formula  symmetry  system  theory  remark  result
Hf<sub>2</sub>S<sub>5</sub>SeTi  P3m1  using the Hf<sub>2</sub>SnS<sub>5</sub>Se cell parameters  r2SCAN+D3(BJ)  -  nearest-neighbor distance averaged over all atoms 2.532 Å; avg. NN distance at the Ti site (6 neighbors) 2.480 Å
As<sub>2</sub>CrSe<sub>6</sub>  R3  using the CrP<sub>2</sub>Se<sub>6</sub> cell parameters  r2SCAN+rVV10  -  nearest-neighbor distance averaged over all atoms 2.352 Å; avg. NN distance at the As site (4 neighbors) 2.353 Å
AgMg<sub>5</sub>  I4/mcm  using the AgIn<sub>5</sub> cell parameters  r2SCAN  -  nearest-neighbor distance averaged over all atoms 2.943 Å; average first-shell bond length around the Mg site 3.170 Å
O<sub>4</sub>Ru  C2/c  -  r2SCAN+D3(BJ)  doubtful  nearest-neighbor distance averaged over all atoms 1.688 Å
Au<sub>4</sub>Ni<sub>3</sub>  I4/mmm  uniaxially strained by +2.4% along [100], zero transverse strain  PBEsol  -  nearest-neighbor distance averaged over all atoms 2.573 Å; d<sub>min</sub>(Au–first shell) 2.642 Å; longest center-to-vertex distance in the Au coordination polyhedron 2.950 Å
Al<sub>2</sub>Au<sub>5</sub>Bi<sub>2</sub>Co  P3m1  using the CoAu<sub>5</sub>In<sub>2</sub>Bi<sub>2</sub> cell parameters  r2SCAN  -  nearest-neighbor distance averaged over all atoms 2.671 Å; avg. NN distance at the Al site (11 neighbors) 3.142 Å
HfTiMo2N2  Pm  +4.5% shear strain between [001] and [010]  r2SCAN  -  nearest-neighbor distance averaged over all atoms 2.089 Å; d<sub>min</sub>(N–first shell) 2.071 Å; longest center-to-vertex distance in the N coordination polyhedron 2.212 Å
Ba<sub>2</sub>HfSe<sub>4</sub>  P2<sub>1</sub>/m  applied [100]–[010] shear of +3.38%  HSE06  -  nearest-neighbor distance averaged over all atoms 2.712 Å; d<sub>min</sub>(Ba–first shell) 3.284 Å; longest center-to-vertex distance in the Ba coordination polyhedron 3.955 Å
In<sub>2</sub>N  P6<sub>3</sub>mc  using the Sc<sub>2</sub>N cell parameters  r2SCAN  -  nearest-neighbor distance averaged over all atoms 2.325 Å; avg. NN distance at the In site (3 neighbors) 2.335 Å
Ag<sub>2</sub>Pd<sub>5</sub>Se  I4mm  -  PBEsol  doubtful  nearest-neighbor distance averaged over all atoms 2.502 Å; lattice parameter c 5.555 Å
O<sub>8</sub>PbS<sub>2</sub>Zn  P-3  using the BaZnS<sub>2</sub>O<sub>8</sub> cell parameters  PBEsol  -  nearest-neighbor distance averaged over all atoms 1.653 Å; avg. NN distance at the Pb site (12 neighbors) 2.873 Å
chalcopyrite CuInTe<sub>2</sub>  -  uniaxially strained by -2.25% along [001], zero transverse strain  HSE06  -  nearest-neighbor distance averaged over all atoms 2.639 Å; d<sub>min</sub>(In–first shell) 2.795 Å; longest center-to-vertex distance in the In coordination polyhedron 2.795 Å